{"compound": "AlGa3S2Se4", "space_group": "Cm", "method": "r2SCAN+D4", "remark": "doubtful: it includes the strain energy of another functional's geometry", "energy of mixing from Ga2SSe2 and Al2SSe2 in the I41md structure [meV/atom]": 1.796}